We ran RPBE at r²SCAN's lattice on Zr on Al's site next to interstitial H in wurtzite AlN (space group P63mc) (charge 0, Cs symmetry, local vibrational mode: the 3rd highest of 3) and found that its harmonic wavenumber is 1253 cm-1.